Simulation summary

Formula; Symmetry; Functional; Result
YNaSSe; R3m, #160; r2SCAN meta-GGA; "hole eff. mass (directional harmonic avg.) 0.573 m_0; optical transition energy (median) 6.248 eV"
Sn2NbZrSe8; Pm, #6; r2SCAN+D3(BJ); density of states within about 0.4 eV of the Fermi energy 0.244 states/eV per atom